Simulation summary

Task: estimate the r2SCAN result for an O atom (neighbours Ga at 1.83 Å (which has 4 O), Ga at 1.84 Å (3 O), Zn at 2.07 Å (5 O); 3.01 Å from the defect) at an O vacancy (charge +1; the missing O was bonded to 3 Ga; nearest metals Ga at 1.8 Å, Ga at 1.8 Å, Ga at 2.6 Å, Ga at 3.5 Å and Ga at 3.5 Å) in amorphous oxide of Ga and Zn in the atomic ratio 2:1 (remark: not checked against measurements; a learned potential made the glass; this form is never the stable one in HSE06).
Answer: isotropic ¹⁷O hyperfine coupling -52.4 MHz, principal ¹⁷O hyperfine value (smallest in size) -41.0 MHz, principal ¹⁷O hyperfine value (middle in size) -41.4 MHz and principal ¹⁷O hyperfine value (largest in size) -74.7 MHz

Task: estimate the HSE06 on r²SCAN geometries result for an O atom (neighbours Zn at 1.92 Å (which has 5 O), In at 2.01 Å (4 O), In at 2.02 Å (5 O); 3.02 Å from the defect) at an O vacancy (charge +1; the missing O was bonded to 2 In and 1 Zn; nearest metals In at 2.0 Å, In at 2.1 Å, Zn at 2.3 Å, Zn at 2.9 Å and Ga at 3.6 Å) in amorphous In-Ga-Zn-O (In:Ga:Zn = 2:1:2) (remark: not checked against measurements; a learned potential made the glass; it may ionize in a larger cell; this form is never the stable one in HSE06).
Answer: isotropic ¹⁷O hyperfine coupling -40.9 MHz, principal ¹⁷O hyperfine value (smallest in size) -33.9 MHz, principal ¹⁷O hyperfine value (middle in size) -34.0 MHz and principal ¹⁷O hyperfine value (largest in size) -54.7 MHz

Q: What does LAK on r²SCAN geometries give for an O atom (neighbours Ga at 1.83 Å (which has 5 O), Zn at 1.94 Å (4 O), Zn at 2.04 Å (5 O); 2.35 Å from the defect) at an O vacancy holding two H (charge +1; as two H on metals; the missing O was bonded to 3 Ga and 1 Zn; nearest metals Ga at 1.8 Å, Ga at 2.0 Å, Ga at 2.4 Å, Zn at 2.5 Å and Ga at 3.5 Å) in amorphous In-Ga-Zn oxide (In:Ga:Zn = 1:4:1) (remark: a learned potential made the glass; the structure isn't a minimum in HSE06; this form is never the stable one in HSE06)?
A: The isotropic ¹⁷O hyperfine coupling is -32.9 MHz, the principal ¹⁷O hyperfine value (smallest in size) is -20.0 MHz, the principal ¹⁷O hyperfine value (middle in size) is -20.2 MHz and the principal ¹⁷O hyperfine value (largest in size) is -58.6 MHz.

Task: estimate the HSE06 on r²SCAN geometries result for an O atom (neighbours In at 2.10 Å (which has 5 O), Zn at 2.11 Å (4 O), In at 2.17 Å (6 O), In at 2.25 Å (5 O); 2.44 Å from the defect) at an O vacancy holding two H (charge +1; as two H on metals; the missing O was bonded to 2 In and 1 Zn; nearest metals Zn at 1.8 Å, In at 2.1 Å, In at 2.2 Å, In at 3.2 Å and In at 3.4 Å) in amorphous oxide of In and Zn in the atomic ratio 1:1 (remark: a learned potential made the glass; the structure isn't a minimum in HSE06; this form is never the stable one in HSE06).
Answer: isotropic ¹⁷O hyperfine coupling -17.4 MHz, principal ¹⁷O hyperfine value (smallest in size) -1.3 MHz, principal ¹⁷O hyperfine value (middle in size) -1.5 MHz and principal ¹⁷O hyperfine value (largest in size) -49.3 MHz

Task: estimate the HSE06 on r²SCAN geometries result for an O atom (neighbours Zn at 1.95 Å (which has 4 O), Zn at 1.95 Å (3 O), Zn at 2.07 Å (4 O), In at 2.09 Å (5 O); 2.42 Å from the defect) at interstitial H (charge 0; as H on metal; nearest metals Zn at 1.7 Å, Zn at 1.8 Å, In at 2.8 Å, Zn at 2.9 Å and Zn at 3.3 Å) in amorphous oxide of In and Zn in the atomic ratio 1:2 (remark: a learned potential made the glass; the structure isn't a minimum in HSE06; this form is never the stable one in HSE06).
Answer: isotropic ¹⁷O hyperfine coupling -17.8 MHz, principal ¹⁷O hyperfine value (smallest in size) -0.2 MHz, principal ¹⁷O hyperfine value (middle in size) -0.7 MHz and principal ¹⁷O hyperfine value (largest in size) -52.4 MHz

Task: estimate the HSE06 on r²SCAN geometries result for an O atom (neighbours Ga at 1.85 Å (which has 4 O), Ga at 1.86 Å (4 O), Ga at 1.99 Å (4 O); 3.24 Å from the defect) at an O vacancy holding two H (charge +1; as one H on metal and a hydroxyl; the missing O was bonded to 3 Ga; nearest metals Ga at 1.9 Å, Ga at 1.9 Å, Ga at 2.5 Å, Ga at 3.3 Å and Ga at 3.5 Å) in amorphous Ga₂O₃ (remark: not checked against measurements; a learned potential made the glass; this form is never the stable one in HSE06).
Answer: isotropic ¹⁷O hyperfine coupling -152 MHz, principal ¹⁷O hyperfine value (smallest in size) -140 MHz, principal ¹⁷O hyperfine value (middle in size) -140 MHz and principal ¹⁷O hyperfine value (largest in size) -175 MHz

Task: estimate the r2SCAN result for an O atom (neighbours Zn at 2.06 Å (which has 4 O), In at 2.20 Å (5 O), In at 2.24 Å (5 O), In at 2.53 Å (6 O), In at 2.54 Å (6 O); 2.89 Å from the defect) at an O vacancy holding one H (charge 0; as H on metal; the missing O was bonded to 2 In, 1 Ga and 1 Zn; nearest metals In at 1.7 Å, In at 1.8 Å, Ga at 2.5 Å, Zn at 2.6 Å and Zn at 3.2 Å) in amorphous In-Ga-Zn-O (In:Ga:Zn = 2:1:3) (remark: not checked against measurements; a learned potential made the glass; this form is never the stable one in HSE06).
Answer: isotropic ¹⁷O hyperfine coupling -29.9 MHz, principal ¹⁷O hyperfine value (smallest in size) -19.7 MHz, principal ¹⁷O hyperfine value (middle in size) -19.8 MHz and principal ¹⁷O hyperfine value (largest in size) -50.0 MHz

Q: What does r2SCAN give for an O atom (neighbours Ga at 1.83 Å (which has 4 O), Zn at 2.00 Å (3 O), In at 2.09 Å (4 O); 2.55 Å from the defect) at interstitial H (charge 0; as H on metal; nearest metals In at 1.8 Å, Ga at 3.0 Å, Ga at 3.6 Å, Zn at 3.6 Å and Zn at 4.3 Å) in amorphous InGaZnO4 of low density (4.75 g/cm³) (remark: a learned potential made the glass; the structure isn't a minimum in HSE06; this form is never the stable one in HSE06)?
A: The isotropic ¹⁷O hyperfine coupling is -32.0 MHz, the principal ¹⁷O hyperfine value (smallest in size) is 2.0 MHz, the principal ¹⁷O hyperfine value (middle in size) is 2.0 MHz and the principal ¹⁷O hyperfine value (largest in size) is -100 MHz.

Task: estimate the LAK on r²SCAN geometries result for an O atom (neighbours Zn at 1.94 Å (which has 4 O), Zn at 2.00 Å (4 O), Zn at 2.02 Å (4 O), Zn at 2.15 Å (5 O); 2.38 Å from the defect) with the most spin in its sphere at interstitial H (charge 0; as H on metal; nearest metals Zn at 1.7 Å, Zn at 1.7 Å, Zn at 2.6 Å, Zn at 3.3 Å and Ga at 3.4 Å) in amorphous In-Ga-Zn-O (In:Ga:Zn = 1:3:6) (remark: a learned potential made the glass; the structure isn't a minimum in HSE06; this form is never the stable one in HSE06).
Answer: isotropic ¹⁷O hyperfine coupling -50.0 MHz, principal ¹⁷O hyperfine value (smallest in size) -5.0 MHz, principal ¹⁷O hyperfine value (middle in size) -5.0 MHz and principal ¹⁷O hyperfine value (largest in size) -142 MHz

Task: estimate the LAK on r²SCAN geometries result for an O atom (neighbours Zn at 1.92 Å (which has 4 O), Zn at 1.99 Å (4 O), Zn at 2.01 Å (4 O), In at 2.21 Å (5 O); 2.47 Å from the defect) at interstitial H (charge 0; as H on metal; nearest metals Zn at 1.7 Å, Zn at 1.8 Å, Zn at 2.9 Å, Zn at 3.2 Å and Zn at 3.2 Å) in amorphous oxide of In and Zn in the atomic ratio 1:5 (remark: a learned potential made the glass; this form is never the stable one in HSE06).
Answer: isotropic ¹⁷O hyperfine coupling -33.5 MHz, principal ¹⁷O hyperfine value (smallest in size) -17.8 MHz, principal ¹⁷O hyperfine value (middle in size) -18.1 MHz and principal ¹⁷O hyperfine value (largest in size) -64.4 MHz

Task: estimate the r2SCAN result for an O atom (neighbours Zn at 2.00 Å (which has 4 O), In at 2.09 Å (4 O), In at 2.15 Å (4 O), In at 2.64 Å (6 O); 2.75 Å from the defect) at an O vacancy (charge +1; the missing O was bonded to 4 In; nearest metals In at 2.2 Å, In at 2.3 Å, In at 2.4 Å and In at 2.7 Å) in amorphous In-Ga-Zn-O (In:Ga:Zn = 10:1:1) (remark: not checked against measurements; a learned potential made the glass; it may ionize in a larger cell; this form is never the stable one in HSE06).
Answer: isotropic ¹⁷O hyperfine coupling -63.2 MHz, principal ¹⁷O hyperfine value (smallest in size) -55.4 MHz, principal ¹⁷O hyperfine value (middle in size) -56.4 MHz and principal ¹⁷O hyperfine value (largest in size) -77.6 MHz

Task: estimate the r2SCAN result for an O atom (neighbours Ga at 1.90 Å (which has 3 O), Ga at 1.91 Å (5 O), Ga at 1.97 Å (5 O); 3.41 Å from the defect) at an O vacancy (charge +1; the missing O was bonded to 3 Ga; nearest metals Ga at 1.9 Å, Ga at 2.1 Å, Ga at 2.4 Å, Ga at 2.4 Å and Ga at 3.2 Å) in amorphous Ga-Zn oxide (Ga:Zn = 5:1) (remark: not checked against measurements; a learned potential made the glass; this form is never the stable one in HSE06).
Answer: isotropic ¹⁷O hyperfine coupling -62.6 MHz, principal ¹⁷O hyperfine value (smallest in size) -49.9 MHz, principal ¹⁷O hyperfine value (middle in size) -50.1 MHz and principal ¹⁷O hyperfine value (largest in size) -87.7 MHz